## η-Sn4Au (Ccce), [100] axis strained by +3.6%, remaining dimensions unchanged
revTPSS results
density of states within about 0.2 eV of the Fermi level: 0.494 states/eV per atom

## Ti2TaV3C4 (P-3m1)
WC results
density of states within about 0.2 eV of the Fermi level: 0.528 states/eV per atom
spin polarisation near the Fermi level: 6.80 %
largest spin moment on one atom: 0.586 μB